Computed values

| crystal | symmetry | functional | ΔHf [eV/atom] | observed |
|---|---|---|---|---|
| Cu3S2 | P-4m2 | DFT (r2SCAN) | -0.23 | - |
| chalcopyrite magnesium germanium phosphide | - | hybrid DFT (HSE06) | -0.39 | - |
| Sr2PtH5 | Cmmm | DFT (r2SCAN) | -0.65 | - |
| K2CrCl4 (potassium tetrachlorochromate(II)) | P2_1/c | r2SCAN+rVV10 | -1.96 | K2CrCl4 (phase not stated): formation enthalpy -303.6 kcal/mol, or -1.881 eV/atom |
| SrGeRuO5 | C2/c | DFT (r2SCAN) | -2.00 | - |
| BaSm2CoO5 | Immm | r2SCAN+U | -3.08 | - |
| GdPt7 | Fm-3m | DFT (PBE) | -0.44 | - |
| Ba4Zn4Pb3Sb4 | P-42m | DFT (r2SCAN) | -0.56 | - |
| Cs2NaLiBr4 | P4/mmm | r2SCAN+rVV10 | -1.81 | - |
| LiV2O5F | Cm | r2SCAN+U | -2.46 | - |
| ScCoH6 | Fm-3m | DFT (r2SCAN) | -0.05 | - |
| SrLa3ZnNiO8 | P4mm | r2SCAN+U | -2.90 | - |